{"formula": "Al4Au3La", "sg": "P4/mmm", "xc": "r2SCAN", "average Bader charge of La [e]": 1.65, "average Bader charge of Au [e]": -2.87, "average Bader charge of Al [e]": 1.74}
{"formula": "Ba2Cu3PdSn4", "sg": "P-4m2", "xc": "r2SCAN", "average Bader charge of Ba [e]": 1.25, "average Bader charge of Pd [e]": -0.77, "average Bader charge of Cu [e]": -0.36, "average Bader charge of Sn [e]": -0.16}
{"formula": "B2GeIr5Y2", "sg": "P4/mbm", "xc": "r2SCAN", "average Bader charge of Y [e]": 1.75, "average Bader charge of Ir [e]": -0.75, "average Bader charge of Ge [e]": 0.33, "average Bader charge of B [e]": -0.04}
{"formula": "Co4CuGaSe8", "sg": "F-43m", "xc": "r2SCAN", "average Bader charge of Cu [e]": 0.44, "average Bader charge of Co [e]": 0.62, "average Bader charge of Ga [e]": 1.01, "average Bader charge of Se [e]": -0.49}
{"formula": "Dy2Zn17", "sg": "R-3m", "xc": "r2SCAN", "average Bader charge of Dy [e]": 1.52, "average Bader charge of Zn [e]": -0.18}
{"formula": "HfTi6Bi", "sg": "Amm2", "xc": "r2SCAN", "average Bader charge of Hf [e]": -0.22, "average Bader charge of Ti [e]": 0.28, "average Bader charge of Bi [e]": -1.49}
{"formula": "Ca2Ge4Ir3Ti", "sg": "P-4m2", "xc": "r2SCAN", "average Bader charge of Ca [e]": 1.42, "average Bader charge of Ti [e]": 1.36, "average Bader charge of Ir [e]": -1.32, "average Bader charge of Ge [e]": -0.06}
{"formula": "Ga3Ge2O14Sr3Ta", "sg": "P321", "xc": "r2SCAN", "average Bader charge of Sr [e]": 1.68, "average Bader charge of Ga [e]": 1.97, "average Bader charge of Ge [e]": 2.41, "average Bader charge of Ta [e]": 3.05, "average Bader charge of O [e]": -1.34}
{"formula": "Na5IrO6", "sg": "C2/m", "xc": "r2SCAN", "average Bader charge of Na [e]": 0.87, "average Bader charge of Ir [e]": 2.39, "average Bader charge of O [e]": -1.12}
{"formula": "Cs6OS6Si2", "sg": "P2_1/c", "xc": "r2SCAN+rVV10", "average Bader charge of Cs [e]": 0.80, "average Bader charge of Si [e]": 2.87, "average Bader charge of O [e]": -1.72, "average Bader charge of S [e]": -1.47}
{"formula": "Fe2MoNZn", "sg": "P4/mmm", "xc": "r2SCAN", "average Bader charge of Mo [e]": 0.72, "average Bader charge of Fe [e]": 0.51, "average Bader charge of Zn [e]": -0.15, "average Bader charge of N [e]": -1.58}
{"formula": "Co2In5Mg4", "sg": "P2/m", "xc": "r2SCAN", "average Bader charge of Mg [e]": 1.54, "average Bader charge of Co [e]": -1.33, "average Bader charge of In [e]": -0.69}
{"formula": "Ca2O5RhZn", "sg": "Cmc2_1", "xc": "r2SCAN", "average Bader charge of Ca [e]": 1.58, "average Bader charge of Zn [e]": 1.28, "average Bader charge of Rh [e]": 1.51, "average Bader charge of O [e]": -1.19}
{"formula": "BiCs2Te3", "sg": "Cmcm", "xc": "r2SCAN+rVV10", "average Bader charge of Cs [e]": 0.77, "average Bader charge of Bi [e]": 0.72, "average Bader charge of Te [e]": -0.76}
{"formula": "Cl8Li6V", "sg": "Fm-3m", "xc": "r2SCAN+U", "average Bader charge of Li [e]": 0.92, "average Bader charge of V [e]": 1.43, "average Bader charge of Cl [e]": -0.87}
{"formula": "AuCaCuY", "sg": "Amm2", "xc": "r2SCAN", "average Bader charge of Ca [e]": 1.35, "average Bader charge of Y [e]": 1.59, "average Bader charge of Cu [e]": -1.19, "average Bader charge of Au [e]": -1.75}
{"formula": "MnO6PuRa2", "sg": "Fm-3m", "xc": "r2SCAN+U", "average Bader charge of Ra [e]": 1.61, "average Bader charge of Mn [e]": 1.98, "average Bader charge of Pu [e]": 2.38, "average Bader charge of O [e]": -1.26}
{"formula": "La4Pd3Te8", "sg": "P-4m2", "xc": "r2SCAN+rVV10", "average Bader charge of La [e]": 1.65, "average Bader charge of Pd [e]": -0.46, "average Bader charge of Te [e]": -0.65}
{"formula": "ordered LaPd2Ga0.5Al0.5", "sg": "P-3m1", "xc": "r2SCAN", "average Bader charge of La [e]": 1.55, "average Bader charge of Pd [e]": -1.16, "average Bader charge of Ga [e]": 0.18, "average Bader charge of Al [e]": 1.34}
{"formula": "Ba2InZn5", "sg": "Cmcm", "xc": "r2SCAN", "average Bader charge of Ba [e]": 1.19, "average Bader charge of Zn [e]": -0.34, "average Bader charge of In [e]": -0.68}
{"formula": "Ho2Ni2In", "sg": "P4/mbm", "xc": "r2SCAN", "average Bader charge of Ho [e]": 1.43, "average Bader charge of Ni [e]": -1.10, "average Bader charge of In [e]": -0.67}
{"formula": "Ge2NiRhSr", "sg": "I-4m2", "xc": "r2SCAN", "average Bader charge of Sr [e]": 1.39, "average Bader charge of Ni [e]": -0.16, "average Bader charge of Rh [e]": -0.69, "average Bader charge of Ge [e]": -0.27}
{"formula": "Nb2Pt9Ga", "sg": "P4/mmm", "xc": "r2SCAN", "average Bader charge of Nb [e]": 1.72, "average Bader charge of Pt [e]": -0.48, "average Bader charge of Ga [e]": 0.90}
{"formula": "La2RhAuGa", "sg": "P21/m", "xc": "r2SCAN", "average Bader charge of La [e]": 1.40, "average Bader charge of Rh [e]": -1.30, "average Bader charge of Au [e]": -1.48, "average Bader charge of Ga [e]": -0.02}